Calculated properties

trigonal francium rubidium bromide FrRb₂Br₃ [P3̄m1] by SG4 -> calculated minimum direct band gap 4.107 eV
orthorhombic cadmium selenide CdSe [Pmmn], (100) facet, thickness t = 4.3 Å by HISS -> calculated minimum direct band gap 3.133 eV; vs experiment: bulk CdSe (hexagonal, P63mc): band gap = 1.7 eV